Calculated properties

Si3Ge (P-4m2) with a substitutional Sn concentration of 2.5×10²⁰/cm³ (2.08% of Ge lattice sites), ordered alloy, periodic array of neutral dopants, at the undoped r2SCAN lattice, no spin-orbit coupling / r²SCAN (remark: not checked against measurements) / rms electron–defect scattering matrix element of the dopant multiplied by supercell volume Ω, for q = 0.38 Å⁻¹ at 0.18 eV from the conduction band edge: 17 eV Å³
the gas-phase dissociation SiH2(SH)⁻ → SiH2⁻ + SH / ωB97M-V//ωB97X-D3(BJ) (remark: not checked against measurements) / 0 K dissociation energy: 3.56 eV
interstitial C impurity at an asymmetric Σ27 grain boundary in fcc Cu, (1 -4 1)/(-11 -4 5), misorientation 35.4°, site ranked 47 of 65 from the most stable by a learned potential, 1.23 solute atoms per nm² / r²SCAN / minimum C–Cu separation: 1.96 angstrom / Q_Bader of solute C: -0.93 e / Voronoi polyhedron volume of the C impurity: 8.8 Å3
ferroelectric LiNbO3, substitutional Ru impurity at the Li site / DD-RSH-CAM / full width at half maximum of the emission band at 300 K for hole capture at charge +2: 0.71 eV
cleavage of the MoOCl–I bond in gas-phase MoOClI / B2GP-PLYP-D3(BJ)//ωB97X-D3(BJ) (remark: not checked against measurements) / bond strength (BDE, 0 K): 3.23 eV
single C_Al defect in the first atomic layer of Al3Sc(111) (Al/Sc termination), C relaxes off the site / BEEF-vdW on rescaled rev-vdW-DF2 geometries (remark: the same calculation in rev-vdW-DF2 missed its lab check on pure metals; run without spin, though it may be magnetic) / substitution energy of C for Al (C referenced to gas-phase CH4 minus 2 H2, Al to solid Al): 2.75 eV / segregation energy relative to the equivalent site 4.9 Å below the surface (negative if this site is favored): -0.75 eV
clean NiAl(110) surface, surface Ni atom (bonded to 6 Al and 4 Ni, and to I of the adsorbate; level with the adsorbate-free surface's top heavy atom) beside intact adsorbed SiI4, coverage 1.08 per nm² / r2SCAN ΔSCF on r2SCAN+rVV10 geometries (remark: its lab check passed, but had no case like this; at best metastable, as a reacted form is lower) / Fermi-referenced Ni 2p3/2 XPS binding energy calibrated to a single measured peak: 852.62 eV / Ni 2p3/2 core-level shift with respect to the substrate line: -0.25 eV / Ni 2p3/2 BE shift from the substrate line (initial-state part only): -0.15 eV / final-state contribution to the Ni 2p3/2 core-level shift relative to the substrate peak: -0.10 eV
Si2Ti [Fddd], V_Ti–S complex, S next to 4 Ti and 6 Si, one Si atom moved from its own site to a site of Ti / r²SCAN / d_min(S-Ti): 2.41 angstrom / d_min(S-Si): 2.51 angstrom / distance from S to the nearest ideal Si lattice site (vacant): 0.14 angstrom
reaction MoH2Cp2(g) + 2 SiH2I2(g) → MoSi2(s) + CpH(g) + 5/2 C2H2(g) + 5/2 H2(g) + 4 I(g) / RPBE//rev-vdW-DF2 (remark: this method missed its lab check, putting depositions too far uphill) / reaction energy (electronic): 9.91 eV / Gibbs free energy of reaction at 200 °C and 1 bar partial pressure of each gas: 5.50 eV / Gibbs free energy of reaction at 300 °C and 1 bar partial pressure of each gas: 4.63 eV / Gibbs free energy of reaction at 400 °C and 1 bar partial pressure of each gas: 3.75 eV
hydroxylated monoclinic ZrO2 (-111) surface with a bridging OH density of 4.5 nm⁻², reaction O-H* + Mo(NMe2)4 → O-Mo(NMe2)3* + HNMe2 (Mo(NMe2)4 = tetrakis(dimethylamido)molybdenum), 1.33 nm² cell / rev-vdW-DF2//r2SCAN+rVV10 (remark: not checked against measurements) / energy of the separated products relative to the separated reactants: -1.19 eV / overall reaction energy, separated reactants to separated products (annealed surface): -1.41 eV
stack of α-In2Se3 (fourfold side up), α-In2Se3 (fourfold side down) and α-In2Se3 (fourfold side down) (bottom to top) in AcBbA BaAcB AbBcA stacking, sites lettered from the bottom, anions in capitals / optB86b-vdW (remark: not checked against measurements; rough, as the gap is nearly or fully closed) / binding energy per interface between layers: 19.28 meV/Å² / change in electrostatic potential from the bottom vacuum to the top vacuum: -586.2 mV / out-of-plane polarization P_2D (positive upward): -5.190 pC/m
gas-phase reaction InCl3(CO) → InCl3 + CO / a collision-limit estimate on ωB97M(2)//PBE0-D3(BJ) (remark: not checked against measurements) / upper limit of log10 k∞ (k∞ in s⁻¹) at 200 °C: 12.7
amorphous SiO2 with 1.4 free OH per nm², etch step (*O)3SiF + HF(g) + HF(g) → (*O)2SiF2 + *OH + HF(g) (HF breaking the Si-O back bond, with a second HF as the proton's relay), at the Si that starts bonded to F at 1.58, O at 1.63, O at 1.63 and O at 1.65 Å, whose 1.65 Å bond breaks, 1.45 nm² cell / r2SCAN+rVV10 (remark: one patch of a glass that a learned potential made; one site of one small amorphous model; other bonds change too; the surface is metastable, as it has a lower form) / dipole change Δμ per cell along the outward surface normal (TS minus starting surface): -0.01 e Å / E_HOMO − E_vac of the slab (after the step, any gaseous product desorbed): -7.82 eV / lowest unoccupied energy level of the slab relative to vacuum after the reaction step and removal of any gaseous product: -1.98 eV / outward surface dipole change per cell from before to after the step, with any gas-phase product removed: -0.02 e Å
low-density a-InGaZnO4 model with ρ = 5.24 g·cm⁻³, Zn atom (neighbours O at 1.94, 1.96, 1.99 and 2.12 Å; nearest metal Zn at 3.07 Å; 2.71 Å from the defect) at interstitial H (charge +1; as a hydroxyl; nearest metals In at 2.6 Å, Zn at 2.7 Å, Zn at 2.7 Å, Zn at 2.7 Å and Ga at 3.3 Å) / LAK on r2SCAN geometries (remark: such values missed their lab check; a learned potential made the glass) / zinc-67 quadrupolar coupling C_Q: 13.3 MHz / EFG tensor asymmetry: 0.71
unsupported 8-cation-layer HfO2 (110) slab cleaved from the monoclinic P21/c phase, with 1 × (O replaced by 2 F) on each face per 38 Å² cell / r2SCAN+rVV10 (remark: not checked against measurements) / avg. bond length of surface F (bound to 1 cation): 1.91 angstrom / average Bader charge of surface F bonded to 1 cation: -0.70 e / mean bond length of surface fluorine with 2 cation neighbours: 2.13 angstrom / average net atomic charge (Bader) of surface fluorine with 2 cation neighbors: -0.76 e / mean bond length of surface oxygen with 3 cation neighbours: 2.09 angstrom / average net atomic charge (Bader) of surface oxygen with 3 cation neighbors: -1.29 e
conversion of H2O and SiH2(OH)(SiH2F) to SiH3F and SiH2(OH)2 in an aqueous medium, undissociated molecules at 1 mol/L in pure water, no explicit solvent / DLPNO-CCSD(T)/CBS//B3LYP-D4 plus ωB97M-V/SMD solvation (remark: checked against only a few measurements) / free-energy change ΔG from reactants to products at 25 °C: -123.9 kJ/mol
substitutional V on the Mo site in freestanding monolayer 2H-MoS2 / rev-vdW-DF2 (remark: such values missed their lab check) / trap level E_t − E_v (−/0): 0.54 eV / trap depth E_c − E_t (−/0): 1.19 eV / Fermi-level position of the 0/-1 charge-state transition, with the vacuum level as zero: -5.62 eV
bulk crystalline InF3 [R-3c], etch reaction InF3(s) + 3 CH3OH(g) → In(OCH3)3(g) + 3 HF(g) / rev-vdW-DF2//r2SCAN+rVV10 (remark: only r2SCAN+rVV10 has a lab check's verdict) / overall reaction energy, normalized per atom removed: 3.87 eV
surface reaction SiCl2SiCl3* → SiCl3* + SiCl2* on the Si termination of TiSi(210) indexed with b < c < a / optB88-vdW//rev-vdW-DF2 (remark: not checked against measurements) / surface reaction energy ΔE, each adsorbate in its own cell: -0.50 eV
h-BN-like Al0.67Sc0.33N with 16.7% B substitution on the cation sublattice, layers constrained to be planar, clamped to the wurtzite phase's (0001) plane at -1% biaxial strain, one quasi-random Al24Sc16B8N48 cell / GGA-PBEsol (remark: not checked against measurements) / unit-cell dimension a: 3.190 angstrom / unit-cell parameter c: 4.747 angstrom
a-Ta2O5 with a surface OH coverage of 4.7 per nm², reaction MoCl5 → MoCl4* + Cl* at a full inhibitor layer of (dimethylamino)trimethylsilane (bound by SiMe3(NMe2) + H* → SiC3H9* + C2H7N; 3.9 per nm²), 1.27 nm² cell, gas at 10 Pa / transition-state theory on HSE06-D3(BJ)//r2SCAN+rVV10 (remark: not checked against measurements; from a constrained structure, not a true saddle; includes a rearrangement of the surface; one patch of a glass that a learned potential made; the final products' energy is unknown; the slab has a lower form; with estimated vibrations) / base-10 logarithm of the per-site net rate in s⁻¹ at 250 °C, assuming no competing reactions: -27.8 / base-10 logarithm of the per-site net rate in s⁻¹ at 400 °C, assuming no competing reactions: -21.6 / base-10 logarithm of the per-site net rate in s⁻¹ at 550 °C, assuming no competing reactions: -17.6
gaseous VBr2, name: vanadium dibromide / ωB97M-V//ωB97X-D3(BJ) / V 3d character of the excess-electron orbital in the relaxed anion: 88 % / Br 4p character of the excess-electron orbital in the relaxed anion: 10 % / root-mean-square radius of the excess electron's orbital at the optimized anion geometry: 1.3 angstrom
gaseous Si2H4, name: disilene / ωB97M-V//ωB97X-D3(BJ) / energy of the relaxed cation relative to the cation at the neutral geometry: -0.14 eV
IrF6_ad → IrF5_ad + F_ad on IrSi (011) (Si-terminated, axes b < a < c) / rev-vdW-DF2 (remark: this method missed its lab check; it probably has a faster way to split; the saddle is mainly another motion than the bond's breaking) / E_a from the adsorbed reactant: 0.15 eV / saddle-point energy with respect to the gaseous reactant: -4.21 eV